First-principles data

compound, space group, case, method, result, measured
rock-salt ZrB, -, non-spin-polarized, r2SCAN, density 5.72 g/cm³; cohesive energy 6.38 eV/atom; states at Fermi level 0.552 per eV per atom, "ZrB (cubic, Fm-3m): density = 6.48 g/cm³ (theoretical density)"
MgHf2N3, "Pnma, No. 62", -, r²SCAN+rVV10, density 10.53 g/cm³; energy above competing phases 4 meV/atom; cohesive energy 6.78 eV/atom; states at Fermi level 0.15 per eV per atom, -
Sc4Ga3Si, "Pmm2, No. 25", -, r2SCAN, density 4.45 g/cm³; energy above competing phases 4 meV/atom; cohesive energy 4.39 eV/atom; states at Fermi level 0.71 per eV per atom, -
Ho12Si5S28, P1, -, HSE06, density 5.38 g/cm³; energy above competing phases 31 meV/atom, -
Ge2Sb2S5, "P-3m1, No. 164", -, r²SCAN+rVV10, density 4.57 g/cm³; energy above competing phases 109 meV/atom; cohesive energy 3.45 eV/atom, -
Ba2HfO4, "I4/mmm, No. 139", -, r2SCAN, density 7.34 g/cm³; energy above competing phases -10 meV/atom; cohesive energy 6.54 eV/atom, -
Cs2SnS3, "C2/m, No. 12", -, r²SCAN+rVV10, density 3.73 g/cm³; energy above competing phases -28 meV/atom; cohesive energy 3.54 eV/atom, -
Ge4(CO3)Br6·H2O, "P21/m, No. 11", -, r²SCAN+rVV10, density 4.19 g/cm³; energy above competing phases 165 meV/atom; cohesive energy 3.72 eV/atom, -
K2Sn2S3, "I213, No. 199", -, r²SCAN+rVV10, density 3.13 g/cm³; energy above competing phases 46 meV/atom; cohesive energy 3.49 eV/atom, -
Y2Ag3, "I4/mmm, No. 139", -, r2SCAN, density 7.45 g/cm³; energy above competing phases 18 meV/atom; cohesive energy 3.67 eV/atom; states at Fermi level 0.63 per eV per atom, -
Zr2TlC, P63/mmc, -, r2SCAN, density 8.93 g/cm³; cohesive energy 6.02 eV/atom; states at Fermi level 0.278 per eV per atom, "density = 9.17 g/cm³ (M2AX (211 MAX phase), theoretical density from lattice parameters)"
Sc2CF2, "P-3m1, No. 164", -, r²SCAN+rVV10, density 3.82 g/cm³; energy above competing phases -69 meV/atom; cohesive energy 6.31 eV/atom, -
Nb4GaB, "P4/mcc, No. 124", -, PBEsol, density 8.31 g/cm³; energy above competing phases 26 meV/atom; states at Fermi level 0.66 per eV per atom, -
ordered Mg0.25Zn0.75S, "P-43m, No. 215", -, r2SCAN, density 3.56 g/cm³; energy above competing phases 19 meV/atom; cohesive energy 3.38 eV/atom, -
UGeTe4, "Cmc21, No. 36", -, r²SCAN+rVV10, density 7.03 g/cm³; energy above competing phases 32 meV/atom; cohesive energy 3.88 eV/atom, -
TiCr3Al2C2, "P3m1, No. 156", -, r2SCAN, density 4.93 g/cm³; energy above competing phases 98 meV/atom; cohesive energy 4.98 eV/atom; states at Fermi level 0.37 per eV per atom, -